Relaxed structures from a DFT study of an ordered monolayer of the sulfonic acid C18H38O3S (R-SO3H → RSO3* + H*, R = octadecyl, H* on a surface anion) on bare tetragonal SrTiO3(001), TiO2-ended

They can include metastable forms, forms that only their symmetry keeps from distorting, and reference structures, such as a clean host or a free molecule. Many lattices were held, and may come from another functional. Learned potentials proposed many of the starting structures, and made any amorphous part.

A slab (54 C, 114 H, 41 O, 3 S, 8 Sr and 12 Ti atoms), relaxed in rev-vdW-DF2 with the first 20 atoms held:
232
Lattice="5.5023 0 0 0 11.0046 0 0 0 54" pbc="T T F"
O 1.368 1.44 1.019
O 4.113 1.425 1.011
O 1.376 4.192 1.007
O 4.133 4.176 1
O 1.368 6.943 1.019
O 4.113 6.927 1.011
O 1.376 9.694 1.007
O 4.133 9.678 1
Ti 2.747 2.672 1.094
Ti 5.495 5.42 1.092
Ti 2.747 8.175 1.094
Ti 5.495 10.922 1.092
Sr 5.501 2.709 2.84
Sr 2.739 5.46 2.839
Sr 5.501 8.211 2.84
Sr 2.739 10.963 2.839
O 5.492 0.015 2.94
O 2.755 2.787 2.94
O 5.492 5.518 2.94
O 2.755 8.289 2.94
O 4.178 4.075 4.835
O 4.185 9.585 4.842
O 4.07 1.322 4.943
O 1.432 4.204 4.887
Ti 0.008 5.448 4.925
O 4.064 6.846 4.944
Ti 2.763 8.232 4.924
O 1.431 9.71 4.874
Ti 0 10.952 4.929
O 1.305 1.445 4.977
Ti 2.766 2.722 4.959
O 1.318 6.948 4.986
Sr 2.761 0.027 6.838
Sr 0.017 2.747 6.836
Sr 2.814 5.413 6.823
Sr 0.02 8.246 6.827
O 2.788 2.856 6.883
O 5.38 5.354 6.867
O 2.782 8.476 6.877
O 5.441 10.866 6.929
O 1.472 6.771 8.388
O 1.427 1.271 8.668
O 4.177 1.55 8.671
O 4.219 7.041 8.687
O 1.248 4.031 8.754
Ti 0.171 5.492 8.793
Ti 2.799 8.098 8.76
Ti 5.474 0.166 8.868
Ti 2.711 2.67 8.955
O 3.937 4.362 9.05
O 0.914 9.398 8.981
O 3.655 9.909 9.001
H 3.49 4.857 9.807
H 0.634 9.005 9.846
H 3.239 10.245 9.855
O 2.225 7.835 10.734
O 0.525 6.035 10.762
O 5.397 0.174 10.856
O 2.647 2.586 10.865
O 2.922 5.555 11.154
S 1.834 6.51 11.313
O 3.209 10.363 11.555
O 5.207 8.914 11.752
S 4.641 10.256 11.823
S 2.234 2.741 12.345
O 1.142 3.691 12.458
H 4.553 2.841 12.704
H 3.809 4.439 12.754
O 1.999 1.444 12.937
C 1.551 6.763 13.048
C 3.701 3.405 13.109
H 0.696 7.453 13.1
H 5.093 1.013 13.265
H 1.257 5.758 13.395
H 3.69 6.747 13.415
C 4.907 10.951 13.449
H 2.947 8.351 13.469
H 1.469 10.368 13.688
C 2.795 7.298 13.758
H 3.925 10.85 13.938
C 0.539 10.36 14.277
H 0.311 9.315 14.545
C 3.607 3.31 14.63
H 3.528 2.251 14.932
H 0.241 3.502 14.899
H 2.681 3.806 14.98
H 4.865 5.026 15.032
H 0.8 1.271 15.214
C 4.819 3.954 15.304
C 2.671 7.172 15.281
C 0.688 0.219 15.535
H 2.552 6.107 15.558
H 4.804 7.276 15.625
H 1.753 7.685 15.626
H 3.972 8.833 15.735
H 2.803 10.922 15.862
C 3.883 7.763 16.003
H 5.252 0.17 16.123
C 1.862 10.871 16.444
C 4.797 3.814 16.824
H 1.772 9.828 16.802
H 4.784 2.739 17.095
H 1.424 4.066 17.097
H 3.855 4.242 17.223
H 0.499 5.566 17.214
H 2.052 1.854 17.267
C 0.484 4.495 17.496
C 3.841 7.64 17.527
C 1.955 0.815 17.64
H 3.781 6.573 17.816
H 0.475 7.811 17.829
H 2.914 8.111 17.909
H 5.112 9.351 17.882
H 4.064 0.558 18.049
H 0.998 0.784 18.2
C 5.051 8.292 18.2
C 3.104 0.515 18.6
C 0.483 4.374 19.019
H 3.01 10.482 18.974
H 0.505 3.304 19.304
H 2.605 4.697 19.281
H 3.258 2.516 19.407
H 5.033 4.778 19.417
H 1.634 6.169 19.38
C 1.653 5.103 19.677
C 5.03 8.232 19.728
C 3.159 1.479 19.784
H 1.664 8.446 20.006
H 0.774 9.975 20.024
H 4.987 7.177 20.059
H 4.1 8.704 20.1
H 5.262 1.23 20.227
H 2.192 1.444 20.326
C 0.732 8.924 20.37
C 4.293 1.186 20.763
H 4.197 0.147 21.135
C 1.658 5.001 21.2
H 1.697 3.935 21.498
H 3.775 5.358 21.453
H 2.784 6.816 21.542
H 4.428 3.186 21.578
H 0.701 5.395 21.596
C 2.819 5.753 21.848
C 0.717 8.897 21.899
C 4.332 2.147 21.95
H 0.677 7.847 22.249
H 2.852 9.126 22.171
H 1.954 10.65 22.179
H 5.286 9.372 22.263
H 0.93 1.901 22.4
H 3.362 2.104 22.486
C 1.918 9.601 22.532
C 5.463 1.856 22.935
H 5.368 0.817 23.306
C 2.829 5.663 23.372
H 4.945 6.033 23.621
H 2.874 4.6 23.678
H 3.946 7.487 23.706
H 0.089 3.856 23.75
H 1.87 6.054 23.768
C 3.986 6.425 24.015
C 5.498 2.817 24.122
C 1.9 9.58 24.06
H 3.133 0.332 24.347
H 4.034 9.814 24.338
H 1.861 8.531 24.413
H 0.966 10.054 24.421
H 2.096 2.574 24.572
H 4.527 2.771 24.657
C 3.098 10.286 24.697
C 1.127 2.527 25.107
H 1.033 1.487 25.475
C 3.996 6.338 25.54
H 4.04 5.275 25.846
H 0.609 6.708 25.787
H 1.256 4.524 25.928
H 3.037 6.73 25.934
H 5.113 8.161 25.877
C 5.154 7.099 26.183
C 3.074 10.26 26.225
C 1.16 3.485 26.297
H 4.313 1.005 26.533
H 5.207 10.482 26.518
H 3.028 9.209 26.572
H 2.139 10.735 26.583
H 3.26 3.235 26.753
H 0.189 3.439 26.829
C 4.27 10.956 26.873
C 2.288 3.191 27.284
H 2.19 2.152 27.654
C 5.167 7.007 27.708
H 1.78 7.377 27.947
H 5.212 5.943 28.011
H 0.782 8.829 28.04
H 2.425 5.189 28.101
H 4.208 7.397 28.105
C 0.824 7.767 28.349
C 4.231 10.915 28.401
C 2.32 4.151 28.472
H 0.86 0.107 28.723
H 5.485 1.643 28.745
H 4.172 9.861 28.735
H 3.298 0.39 28.754
H 4.414 3.887 28.943
H 1.344 4.113 28.997
C 5.427 0.586 29.072
C 3.439 3.854 29.469
H 3.331 2.818 29.843
C 0.85 7.68 29.874
H 2.968 8.035 30.081
H 0.894 6.618 30.181
H 1.983 9.494 30.173
H 3.608 5.851 30.269
H 5.402 8.077 30.284
C 2.024 8.437 30.494
C 5.373 0.532 30.6
C 3.472 4.823 30.651
H 4.448 1.031 30.948
H 5.288 10.482 30.924
H 2.015 0.668 30.977
H 1.178 2.238 30.968
H 0.062 4.512 31.184
H 2.489 4.812 31.157
C 1.083 1.181 31.266
C 4.57 4.501 31.663
C 2.059 8.36 32.019
H 4.426 3.5 32.102
H 1.012 1.149 32.365
H 2.141 7.315 32.36
H 2.913 8.918 32.434
H 4.591 5.232 32.487
H 1.139 8.781 32.458

A slab (54 C, 114 H, 41 O, 3 S, 8 Sr and 12 Ti atoms), relaxed in rev-vdW-DF2 with the first 20 atoms held:
232
Lattice="5.5023 0 0 0 11.0046 0 0 0 54" pbc="T T F"
O 1.368 1.44 1.019
O 4.113 1.425 1.011
O 1.376 4.192 1.007
O 4.133 4.176 1
O 1.368 6.943 1.019
O 4.113 6.927 1.011
O 1.376 9.694 1.007
O 4.133 9.678 1
Ti 2.747 2.672 1.094
Ti 5.495 5.42 1.092
Ti 2.747 8.175 1.094
Ti 5.495 10.922 1.092
Sr 5.501 2.709 2.84
Sr 2.739 5.46 2.839
Sr 5.501 8.211 2.84
Sr 2.739 10.963 2.839
O 5.492 0.015 2.94
O 2.755 2.787 2.94
O 5.492 5.518 2.94
O 2.755 8.289 2.94
O 1.31 9.571 4.843
O 4.063 9.719 4.85
O 1.445 1.314 4.934
O 1.3 4.07 4.871
O 4.042 4.208 4.857
Ti 5.468 5.447 4.929
Ti 2.722 8.24 4.916
Ti 5.485 10.967 4.926
O 4.21 1.454 4.981
Ti 2.736 2.73 4.964
O 1.432 6.835 4.974
O 4.178 6.949 4.957
Sr 2.744 0.024 6.825
Sr 2.695 5.431 6.842
Sr 5.436 8.252 6.774
Sr 5.494 2.749 6.868
O 2.742 2.846 6.886
O 5.491 5.34 6.888
O 2.799 8.483 6.868
O 0.056 10.852 6.913
O 1.292 7.008 8.406
O 4.066 1.237 8.644
O 1.312 1.518 8.678
O 3.999 6.755 8.65
Ti 2.659 8.098 8.743
Ti 5.351 5.491 8.826
Ti 0.062 0.141 8.86
O 4.3 3.992 8.859
O 4.577 9.324 8.946
Ti 2.834 2.641 8.95
O 1.616 4.333 8.951
O 1.83 9.924 9.006
H 2.085 4.765 9.729
H 4.958 8.84 9.721
H 2.278 10.252 9.848
O 0.359 6.141 10.734
O 5.471 0.114 10.835
O 2.128 7.902 10.77
O 2.738 2.571 10.862
O 2.727 5.573 11.051
S 1.689 6.573 11.288
O 3.137 10.534 11.308
O 4.944 8.902 11.739
S 4.514 10.298 11.716
S 2.193 2.757 12.296
O 1.049 3.652 12.287
H 4.482 3.012 12.735
H 3.635 4.555 12.753
O 1.976 1.478 12.931
C 1.413 6.773 13.032
C 3.583 3.519 13.114
H 0.544 7.447 13.103
H 4.885 1.064 13.168
C 4.719 10.996 13.345
H 1.137 5.757 13.362
H 3.552 6.782 13.407
H 2.794 8.376 13.443
H 1.284 10.43 13.602
C 2.649 7.325 13.742
H 3.731 10.876 13.818
C 0.349 10.414 14.183
H 0.126 9.366 14.447
C 3.465 3.414 14.63
H 3.383 2.352 14.923
H 0.096 3.589 14.909
H 2.536 3.907 14.978
H 0.6 1.323 15.13
H 4.73 5.12 15.056
C 4.676 4.045 15.315
C 2.522 7.217 15.266
C 0.489 0.269 15.444
H 2.406 6.155 15.556
H 4.654 7.34 15.611
H 1.6 7.73 15.601
H 3.81 8.89 15.714
H 2.604 10.985 15.777
H 5.05 0.214 16.028
C 3.728 7.821 15.986
C 1.661 10.917 16.354
H 1.577 9.869 16.696
C 4.648 3.888 16.833
H 4.628 2.811 17.092
H 1.274 4.123 17.123
H 1.822 1.89 17.21
H 3.706 4.316 17.232
H 0.358 5.63 17.24
C 0.334 4.558 17.517
C 3.683 7.7 17.51
C 1.74 0.843 17.565
H 3.621 6.633 17.799
H 0.316 7.869 17.816
H 2.755 8.172 17.888
H 4.953 9.41 17.872
H 3.853 0.613 17.97
H 0.784 0.789 18.125
C 4.891 8.35 18.186
C 2.893 0.544 18.52
H 2.818 10.502 18.874
C 0.319 4.429 19.038
H 0.329 3.357 19.318
H 2.442 4.73 19.317
H 3.014 2.531 19.366
H 4.87 4.84 19.43
H 1.485 6.211 19.41
C 2.932 1.485 19.723
C 1.491 5.144 19.706
C 4.865 8.283 19.713
H 4.813 7.227 20.039
H 1.499 8.481 20.002
H 0.621 10.016 20.022
H 3.936 8.76 20.084
H 5.039 1.263 20.159
H 1.967 1.423 20.264
C 0.569 8.963 20.363
C 4.073 1.193 20.696
H 3.994 0.147 21.05
C 1.483 5.041 21.228
H 4.174 3.181 21.542
H 1.509 3.975 21.526
H 3.601 5.376 21.5
H 0.526 5.444 21.617
H 2.625 6.844 21.575
C 4.096 2.135 21.899
C 2.645 5.782 21.884
C 0.544 8.93 21.891
H 0.494 7.88 22.238
H 2.679 9.141 22.18
H 1.793 10.673 22.183
H 0.699 1.921 22.343
H 5.115 9.41 22.251
H 3.128 2.067 22.434
C 1.746 9.623 22.534
C 5.233 1.849 22.877
H 5.157 0.803 23.232
C 2.639 5.696 23.408
H 5.325 3.838 23.722
H 2.669 4.633 23.717
H 4.757 6.041 23.674
H 3.776 7.507 23.743
H 1.681 6.1 23.794
C 5.25 2.792 24.079
C 3.8 6.446 24.058
C 1.715 9.601 24.062
H 2.959 0.342 24.361
H 1.664 8.552 24.413
H 3.848 9.817 24.359
H 0.781 10.082 24.415
H 1.853 2.579 24.524
H 4.281 2.72 24.613
C 2.912 10.296 24.709
C 0.885 2.51 25.059
H 0.809 1.466 25.418
C 3.796 6.367 25.583
H 0.413 6.706 25.845
H 0.982 4.502 25.896
H 3.822 5.304 25.895
H 4.938 8.175 25.914
H 2.839 6.774 25.968
C 4.96 7.114 26.23
C 2.873 10.27 26.237
C 0.904 3.458 26.257
H 5.005 10.482 26.548
H 4.118 1.008 26.552
H 2.819 9.22 26.584
H 1.938 10.751 26.586
H 3.008 3.236 26.704
H 5.437 3.391 26.791
C 4.068 10.961 26.894
C 2.039 3.177 27.239
H 1.957 2.135 27.605
C 4.958 7.036 27.755
H 1.574 7.383 28.005
H 2.155 5.174 28.062
H 4.988 5.974 28.067
H 4.001 7.441 28.141
H 0.592 8.848 28.085
C 2.063 4.134 28.43
C 0.62 7.787 28.399
C 4.017 10.924 28.422
H 0.645 0.111 28.753
H 3.083 0.405 28.766
H 5.273 1.65 28.766
H 3.952 9.872 28.759
H 4.161 3.888 28.897
H 1.089 4.083 28.958
C 5.211 0.594 29.096
C 3.187 3.846 29.424
H 3.089 2.81 29.799
C 0.635 7.706 29.925
H 2.757 8.038 30.139
H 3.345 5.845 30.225
H 0.663 6.644 30.235
H 1.787 9.506 30.234
H 5.19 8.116 30.327
C 5.15 0.546 30.624
C 3.214 4.815 30.607
C 1.815 8.448 30.551
H 1.791 0.683 31.007
H 4.224 1.047 30.965
H 0.955 2.253 30.989
H 5.063 10.498 30.951
H 5.307 4.514 31.141
H 2.23 4.799 31.113
C 0.858 1.197 31.292
C 4.313 4.5 31.62
H 4.173 3.499 32.06
C 1.845 8.363 32.075
H 0.784 1.17 32.391
H 4.33 5.232 32.443
H 1.912 7.315 32.411
H 0.929 8.795 32.514
H 2.706 8.907 32.496

A slab (54 C, 114 H, 41 O, 3 S, 8 Sr and 12 Ti atoms), relaxed in rev-vdW-DF2 with the first 20 atoms held:
232
Lattice="5.5023 0 0 0 11.0046 0 0 0 54" pbc="T T F"
O 1.368 1.44 1.019
O 4.113 1.425 1.011
O 1.376 4.192 1.007
O 4.133 4.176 1
O 1.368 6.943 1.019
O 4.113 6.927 1.011
O 1.376 9.694 1.007
O 4.133 9.678 1
Ti 2.747 2.672 1.094
Ti 5.495 5.42 1.092
Ti 2.747 8.175 1.094
Ti 5.495 10.922 1.092
Sr 5.501 2.709 2.84
Sr 2.739 5.46 2.839
Sr 5.501 8.211 2.84
Sr 2.739 10.963 2.839
O 5.492 0.015 2.94
O 2.755 2.787 2.94
O 5.492 5.518 2.94
O 2.755 8.289 2.94
O 4.055 4.2 4.821
O 4.204 1.441 4.948
O 1.315 4.085 4.898
Ti 5.469 5.445 4.921
O 4.168 6.948 4.938
Ti 2.731 8.255 4.907
O 1.321 9.579 4.855
O 4.067 9.705 4.851
Ti 5.474 10.98 4.944
O 1.435 1.331 4.979
Ti 2.745 2.731 4.974
O 1.418 6.843 5.004
Sr 2.731 5.458 6.796
Sr 5.457 8.271 6.751
Sr 2.709 0.037 6.866
Sr 5.466 2.762 6.891
O 2.854 2.86 6.885
O 5.388 5.326 6.883
O 2.83 8.457 6.889
O 0.014 10.836 6.907
O 1.317 6.972 8.374
O 4.026 1.212 8.674
O 1.264 1.493 8.669
O 1.559 4.231 8.748
O 4.047 6.708 8.683
Ti 0.041 5.609 8.804
Ti 2.738 8.108 8.761
Ti 5.446 0.16 8.876
Ti 2.601 2.771 8.964
O 4.56 9.271 8.971
O 1.835 9.859 9.014
O 4.434 3.883 9.122
H 4.992 8.816 9.74
H 4.878 3.446 9.884
H 2.224 10.202 9.876
O 0.529 6.018 10.713
O 2.235 7.794 10.726
O 5.444 0.085 10.856
O 2.674 2.53 10.883
O 2.915 5.501 11.166
S 1.851 6.46 11.302
O 3.128 10.44 11.352
O 4.991 8.857 11.738
S 4.516 10.24 11.74
S 2.121 2.693 12.313
O 0.978 3.597 12.301
H 4.399 2.895 12.817
H 3.588 4.457 12.837
O 1.884 1.405 12.924
C 1.465 6.741 13.017
H 0.607 7.431 13.015
H 4.881 0.994 13.205
C 3.503 3.419 13.181
H 1.147 5.741 13.361
C 4.704 10.928 13.377
H 3.584 6.739 13.486
H 2.832 8.336 13.502
H 1.26 10.35 13.67
C 2.669 7.282 13.786
H 3.706 10.815 13.832
C 0.315 10.341 14.235
H 0.082 9.296 14.498
C 3.363 3.304 14.694
H 3.274 2.241 14.984
H 5.497 3.474 14.987
H 2.434 3.801 15.034
H 4.632 5.007 15.12
H 0.564 1.252 15.178
C 2.485 7.164 15.303
C 4.573 3.933 15.387
C 0.441 0.2 15.495
H 2.354 6.099 15.58
H 1.554 7.679 15.611
H 4.605 7.273 15.707
H 3.766 8.826 15.802
H 2.548 10.902 15.861
H 4.992 0.155 16.065
C 3.672 7.755 16.064
C 1.596 10.844 16.425
H 1.499 9.797 16.769
C 4.54 3.787 16.906
H 4.524 2.711 17.172
H 1.166 4.032 17.201
H 1.756 1.818 17.278
H 3.596 4.214 17.299
H 0.244 5.536 17.309
C 1.664 0.773 17.634
C 0.223 4.465 17.591
C 3.594 7.625 17.585
H 3.525 6.556 17.868
H 0.222 7.789 17.921
H 2.661 8.098 17.949
H 4.862 9.331 17.969
H 3.771 0.534 18.067
H 0.701 0.724 18.182
C 4.793 8.27 18.281
C 2.804 0.471 18.604
H 2.718 10.432 18.962
C 0.204 4.342 19.112
H 2.923 2.461 19.444
H 0.218 3.272 19.397
H 2.324 4.653 19.405
H 4.751 4.75 19.5
H 1.361 6.131 19.483
C 2.832 1.418 19.804
C 1.369 5.066 19.785
C 4.75 8.202 19.807
H 4.703 7.145 20.134
H 1.38 8.414 20.111
H 0.491 9.943 20.122
H 3.815 8.673 20.169
H 4.933 1.186 20.267
H 1.86 1.362 20.335
C 0.444 8.891 20.465
C 3.959 1.126 20.794
H 3.871 0.083 21.154
C 1.35 4.97 21.308
H 4.06 3.12 21.627
H 1.378 3.905 21.611
H 3.466 5.315 21.593
H 0.389 5.371 21.688
H 2.483 6.78 21.659
C 3.974 2.077 21.99
C 2.506 5.718 21.971
C 0.411 8.861 21.993
H 0.368 7.811 22.342
H 2.543 9.09 22.287
H 4.977 9.335 22.348
H 1.645 10.614 22.286
H 0.571 1.856 22.459
H 3 2.017 22.516
C 1.605 9.564 22.638
C 5.099 1.794 22.984
H 5.014 0.752 23.347
C 2.492 5.636 23.496
H 5.19 3.791 23.811
H 2.523 4.573 23.807
H 4.608 5.986 23.773
H 3.623 7.45 23.829
H 1.531 6.037 23.876
C 3.648 6.391 24.15
C 5.109 2.749 24.177
C 1.57 9.544 24.166
H 2.8 0.296 24.46
H 1.527 8.495 24.519
H 3.701 9.777 24.471
H 0.632 10.018 24.516
H 1.706 2.533 24.645
H 4.134 2.686 24.703
C 2.76 10.252 24.814
C 0.733 2.473 25.171
H 0.65 1.433 25.541
C 3.636 6.321 25.675
H 0.827 4.474 25.987
H 3.669 5.261 25.995
H 0.249 6.674 25.953
H 4.766 8.139 25.997
H 2.675 6.724 26.053
C 4.791 7.082 26.325
C 2.713 10.233 26.342
C 0.741 3.434 26.358
H 3.937 0.987 26.653
H 2.669 9.185 26.695
H 4.84 10.47 26.666
H 1.771 10.706 26.683
H 2.84 3.216 26.838
H 5.268 3.377 26.882
C 3.896 10.941 27.002
C 1.863 3.16 27.359
H 1.776 2.122 27.732
C 4.775 7.02 27.851
H 1.388 7.372 28.122
H 1.963 5.164 28.168
H 4.803 5.961 28.175
H 3.814 7.428 28.223
H 0.405 8.836 28.173
C 1.867 4.127 28.543
C 0.429 7.779 28.499
C 3.832 10.914 28.529
H 0.454 0.13 28.878
H 2.889 0.386 28.863
H 5.065 1.657 28.873
H 3.777 9.864 28.874
H 3.96 3.896 29.043
H 0.886 4.077 29.056
C 5.011 0.604 29.21
C 2.978 3.85 29.556
H 2.88 2.815 29.934
C 0.425 7.716 30.026
H 3.103 5.854 30.347
H 2.542 8.055 30.275
H 1.567 9.523 30.329
H 0.45 6.658 30.35
H 4.972 8.128 30.41
C 4.936 0.564 30.737
C 2.979 4.826 30.733
C 1.592 8.47 30.662
H 1.572 0.717 31.144
H 4.003 1.06 31.066
H 0.726 2.282 31.104
H 4.853 10.517 31.07
H 1.99 4.8 31.227
H 5.068 4.553 31.294
C 0.632 1.228 31.414
C 4.07 4.529 31.761
H 3.936 3.528 32.205
C 1.592 8.409 32.188
H 0.545 1.208 32.512
H 1.657 7.367 32.542
H 4.068 5.265 32.58
H 0.665 8.843 32.602
H 2.441 8.964 32.617

A slab (32 O, 8 Sr and 12 Ti atoms), relaxed in rev-vdW-DF2 with the first 20 atoms held:
52
Lattice="5.5023 0 0 0 11.0046 0 0 0 54" pbc="T T F"
O 1.368 1.44 1.019
O 4.113 1.425 1.011
O 1.376 4.192 1.007
O 4.133 4.176 1
O 1.368 6.943 1.019
O 4.113 6.927 1.011
O 1.376 9.694 1.007
O 4.133 9.678 1
Ti 2.747 2.672 1.094
Ti 5.495 5.42 1.092
Ti 2.747 8.175 1.094
Ti 5.495 10.922 1.092
Sr 5.501 2.709 2.84
Sr 2.739 5.46 2.839
Sr 5.501 8.211 2.84
Sr 2.739 10.963 2.839
O 5.492 0.015 2.94
O 2.755 2.787 2.94
O 5.492 5.518 2.94
O 2.755 8.289 2.94
O 3.953 1.242 4.912
O 1.2 1.576 4.898
Ti 2.742 2.67 4.914
O 4.288 3.994 4.933
O 1.539 4.326 4.918
Ti 0.016 5.423 4.915
O 3.954 6.745 4.913
O 1.201 7.078 4.897
Ti 2.742 8.172 4.914
O 4.286 9.496 4.934
O 1.537 9.828 4.918
Ti 0.014 10.926 4.914
O 5.497 0.025 6.886
O 2.723 2.751 6.887
O 5.501 5.529 6.888
O 2.721 8.249 6.888
Sr 0.009 2.727 7.002
Sr 2.773 5.474 6.999
Sr 0.007 8.231 6.995
Sr 2.771 10.979 6.998
O 1.34 1.369 8.849
O 4.09 1.39 8.84
Ti 2.799 2.735 8.751
O 1.315 4.117 8.84
O 4.067 4.143 8.823
Ti 0.053 5.49 8.753
O 4.092 6.892 8.841
Ti 2.799 8.235 8.752
O 1.316 9.621 8.838
O 4.068 9.644 8.823
Ti 0.053 10.989 8.751
O 1.343 6.87 8.86

A slab (18 C, 38 H, 19 O, 1 S, 4 Sr and 6 Ti atoms), relaxed in rev-vdW-DF2 with the first 10 atoms held:
86
Lattice="5.5023 0 0 0 5.5023 0 0 0 54" pbc="T T F"
O 1.368 1.44 1.019
O 4.113 1.425 1.011
O 1.376 4.192 1.007
O 4.133 4.176 1
Ti 2.747 2.672 1.094
Ti 5.495 5.42 1.092
Sr 5.501 2.709 2.84
Sr 2.739 5.46 2.839
O 5.492 0.015 2.94
O 2.755 2.787 2.94
O 1.325 4.097 4.797
O 1.409 1.353 4.899
Ti 2.728 2.716 4.934
O 4.072 4.196 4.916
Ti 0.003 5.435 4.93
O 4.159 1.436 5.029
Sr 5.483 2.727 6.844
O 2.603 2.934 6.88
O 0.18 5.365 6.885
Sr 2.717 5.462 6.853
O 4.076 1.33 8.429
O 1.334 1.513 8.729
O 4.261 4.093 8.733
Ti 2.736 2.618 8.803
Ti 5.367 5.496 8.805
O 1.574 4.329 9.241
H 2.051 4.801 9.973
O 5.047 0.546 10.816
O 3.262 2.285 10.788
S 3.789 1.05 11.448
O 2.778 0.015 11.606
H 5.164 3.439 12.205
H 0.842 2.231 12.744
C 4.282 1.646 13.048
C 5.381 2.706 13.003
H 3.349 2.056 13.469
H 4.567 0.757 13.633
H 1.058 5.137 13.623
C 5.453 3.419 14.357
H 2.059 3.921 14.398
H 4.486 3.932 14.531
C 1.082 4.437 14.479
H 2.098 1.445 15.134
H 0.041 2.673 15.171
C 1.015 5.204 15.801
H 0.034 0.216 15.874
H 3.112 0.224 15.914
C 2.128 0.731 15.978
H 3.168 3.225 16.604
H 1.037 4.488 16.646
C 2.043 1.508 17.292
H 1.065 2.028 17.344
H 4.144 2.005 17.43
C 3.167 2.529 17.465
H 2.052 0.799 18.142
H 4.227 5.026 18.077
C 3.069 3.329 18.763
H 2.099 3.864 18.791
H 5.175 3.8 18.926
C 4.205 4.336 18.943
H 5.276 1.33 19.56
H 3.054 2.633 19.624
H 3.13 0.185 20.247
C 4.097 5.145 20.235
H 0.701 0.1 20.427
C 5.237 0.643 20.428
H 0.815 3.133 21.06
H 4.065 4.454 21.1
C 5.115 1.456 21.717
H 4.153 2.006 21.711
H 1.719 1.895 21.939
C 0.758 2.446 21.927
H 5.063 0.767 22.581
H 1.846 4.931 22.563
C 0.627 3.263 23.213
H 5.172 3.821 23.195
C 1.778 4.246 23.43
H 2.736 3.688 23.451
H 2.907 1.231 24.084
H 0.562 2.577 24.08
H 0.696 0.128 24.687
C 1.647 5.066 24.714
C 2.812 0.529 24.929
H 3.766 5.484 25.013
H 1.567 4.378 25.577
H 2.686 1.124 25.847

A slab (18 C, 38 H, 19 O, 1 S, 4 Sr and 6 Ti atoms), relaxed in rev-vdW-DF2 with the first 10 atoms held:
86
Lattice="5.5023 0 0 0 5.5023 0 0 0 54" pbc="T T F"
O 1.368 1.44 1.019
O 4.113 1.425 1.011
O 1.376 4.192 1.007
O 4.133 4.176 1
Ti 2.747 2.672 1.094
Ti 5.495 5.42 1.092
Sr 5.501 2.709 2.84
Sr 2.739 5.46 2.839
O 5.492 0.015 2.94
O 2.755 2.787 2.94
O 1.469 1.297 4.784
Ti 5.465 0.013 4.936
O 4.217 1.46 4.907
Ti 2.686 2.727 4.93
O 1.324 4.064 4.908
O 4.078 4.199 5.046
Sr 5.46 2.78 6.841
Sr 2.695 0.034 6.859
O 0.178 0.152 6.879
O 2.596 2.568 6.885
O 4.074 4.171 8.425
O 4.242 1.411 8.723
O 1.335 4.004 8.731
Ti 5.354 0.017 8.801
Ti 2.729 2.887 8.801
O 1.555 1.189 9.245
H 2.027 0.712 9.977
O 3.279 3.209 10.812
O 5.013 4.997 10.785
S 3.776 4.47 11.441
O 2.738 5.48 11.592
H 0.65 3.088 12.203
H 4.941 1.914 12.746
C 5.42 2.876 13.001
C 4.364 3.981 13.044
H 4.777 4.912 13.465
H 2.348 1.696 13.623
H 3.473 3.698 13.626
H 1.129 0.696 14.397
C 0.63 2.806 14.354
C 1.646 1.673 14.478
H 1.145 3.773 14.527
H 4.153 0.655 15.138
H 5.387 2.717 15.169
C 2.41 1.741 15.802
H 2.923 2.722 15.876
H 2.933 5.146 15.923
C 3.439 0.628 15.983
H 1.691 1.72 16.645
H 0.42 5.08 16.613
C 4.216 0.721 17.296
H 4.742 1.696 17.34
H 4.701 4.121 17.457
C 5.23 5.095 17.477
H 3.508 0.723 18.147
H 2.223 4.031 18.088
H 1.075 0.672 18.782
C 0.536 5.205 18.77
H 1 3.1 18.96
C 1.54 4.068 18.959
H 4.032 2.99 19.577
H 5.348 5.234 19.635
C 2.358 4.192 20.244
H 2.906 5.156 20.236
C 3.352 3.049 20.449
H 2.802 2.087 20.469
H 0.334 1.957 21.077
H 1.673 4.243 21.112
C 4.177 3.186 21.728
H 4.735 4.144 21.702
C 5.159 2.037 21.95
H 4.599 1.081 21.985
H 2.129 0.925 22.584
H 3.495 3.258 22.597
C 0.488 2.183 23.225
H 1.058 3.132 23.181
H 0.886 0.075 23.511
C 1.456 1.024 23.458
H 5.313 2.276 24.096
H 3.936 5.381 24.104
C 2.296 1.177 24.727
H 2.872 2.119 24.668
C 3.25 0.006 24.958
H 2.693 4.564 25.078
H 1.621 1.287 25.597
H 3.863 0.15 25.862
